DFT results

When an O atom (bonded to 1 In, 1 Ga and 1 Zn at 1.82 to 2.03 Å) in low-density a-InGaZnO4 model with ρ = 4.75 g·cm⁻³ (quenched structure 7, no defects) is calculated with r2SCAN with semicore states (remark: such values missed their lab check; a learned potential made the glass), the ¹⁷O C_Q is 6.22 MHz.